Simulation summary

scandium monosilicide (#63), exactly stoichiometric / PBEsol + transition-state theory with r2SCAN vibrations (remark: the same calculation in r2SCAN missed its lab check on diffusion in compounds; a lower path may exist) / local Arrhenius slope at 300 °C, as an activation energy, of the net-transport (not tracer) diffusivity of Si in the a direction: 4.57 eV / log₁₀(D_a / cm² s⁻¹) for net Si transport at 100 °C (non-tracer): -61.1 / log₁₀(D_a / cm² s⁻¹) for net Si transport at 300 °C (non-tracer): -39.5 / log₁₀(D_a / cm² s⁻¹) for net Si transport at 400 °C (non-tracer): -33.6
Mo5Si3 (I4/mcm), stoichiometric crystal / PBEsol + transition-state theory with r2SCAN vibrations (remark: the same calculation in r2SCAN missed its lab check on diffusion in compounds; a lower path may exist) / E_a of Si net-transport diffusivity (not tracer) at 300 °C, ⊥ c: 5.66 eV / log10 of the mass-transport (not tracer) diffusion coefficient of Si in cm²/s at 100 °C in the basal plane: -75.7 / log10 of the mass-transport (not tracer) diffusion coefficient of Si in cm²/s at 300 °C in the basal plane: -49.1 / log10 of the mass-transport (not tracer) diffusion coefficient of Si in cm²/s at 400 °C in the basal plane: -41.7
hafnium monosilicide (#62), 0.2 at% Si above stoichiometry / PBEsol + transition-state theory with r2SCAN vibrations (remark: the same calculation in r2SCAN missed its lab check on diffusion in compounds; a lower path may exist) / local Arrhenius slope at 300 °C, as an activation energy, of the net-transport (not tracer) diffusivity of Si in the a direction: 4.12 eV / log₁₀(D_a / cm² s⁻¹) for net Si transport at 100 °C (non-tracer): -57.1 / log₁₀(D_a / cm² s⁻¹) for net Si transport at 300 °C (non-tracer): -37.7 / log₁₀(D_a / cm² s⁻¹) for net Si transport at 400 °C (non-tracer): -32.3
palladium silicide (#189), exactly stoichiometric / r2SCAN + transition-state theory with r2SCAN vibrations (remark: this method missed its lab check on diffusion in compounds; the crystal distorts easily, so it may depend on the cell; a lower path may exist) / Arrhenius activation energy of the c-axis mass-transport diffusion coefficient of Si (not the tracer coefficient) at 300 °C: 0.55 eV / ΔV* for Si diffusion ∥ c (net transport, not tracer): -0.02 atomic volumes